DFT results

With DFT (PBE), we obtain for a two-dimensional (2D) nanosheet of monoclinic antimony(III) sulfide in C2/m (1L) an ionisation energy of 5.96 eV.